DFT results

Q: What does rVV10 give for C3H6N10O3 in P1, No. 1 (at 4 gigapascals)?
A: The calculated VBM–CBM gap is 1.01 eV.

Q: What does OFR2 give for AlTi4C2Te in P-6m2, No. 187 (keeping the Ti4AlC2Se lattice)?
A: The electronic DOS in a window of about ±0.2 eV centered on the Fermi energy is 0.290 states/eV per atom.

Q: What does hybrid DFT (HSE06) give for CuZn7 in Fmmm, No. 69 (biaxially strained by -4.5% in the (010) plane)?
A: The total energy per atom referenced to zero strain is 11.56 meV per atom and the mean biaxial stress (tension positive) is -2.296 GPa.

Q: What does DFT (r2SCAN) give for In4Al3NAs6 in R3m (+3% biaxial strain in the (0001) plane)?
A: The lattice parameter along the a axis is 4.199 Å, the lattice parameter c is 69.10 Å, the mass density is 4.740 g/cm3, the mean distance to the closest neighbouring atom is 2.457 Å, the smallest first-neighbour distance of arsenic is 2.440 Å and the maximum first-shell As–neighbour separation r_max is 2.657 Å.